First-principles data

BaCuInF<sub>7</sub> (C2/c, #15); DFT-r2SCAN; rms displacement u<sub>rms</sub> of Ba along [100] at T = 298 K: 0.100 Å; rms vibrational amplitude of Ba in the b direction at 298 K: 0.101 Å; r.m.s. amplitude of thermal vibration of Ba along the c-axis at T = 298 K: 0.107 Å; rms displacement u<sub>rms</sub> of Cu along [100] at T = 298 K: 0.089 Å; rms vibrational amplitude of Cu in the b direction at 298 K: 0.089 Å; r.m.s. amplitude of thermal vibration of Cu along the c-axis at T = 298 K: 0.103 Å